Compound, System, Theory, Remark, Isotropic ¹¹⁵In hyperfine coupling [MHz], Principal ¹¹⁵In hyperfine value (smallest in size) [MHz], Principal ¹¹⁵In hyperfine value (middle in size) [MHz], Principal ¹¹⁵In hyperfine value (largest in size) [MHz]
amorphous InGaZnO4 cooled from the melt at 3 K/ps, "In atom (neighbours O at 2.04, 2.08, 2.17, 2.17 and 2.32 Å; nearest metal In at 3.15 Å; 4.93 Å from the defect) at an O vacancy (charge +1; the missing O was bonded to 1 In, 1 Ga and 2 Zn; nearest metals Zn at 1.9 Å, Ga at 2.0 Å, In at 2.5 Å, Zn at 2.9 Å and Ga at 3.7 Å)", LAK on r2SCAN geometries, not checked against measurements; a learned potential made the glass; the isotropic part lacks core polarization; this form is never the stable one in HSE06, 109, 105, 105, 117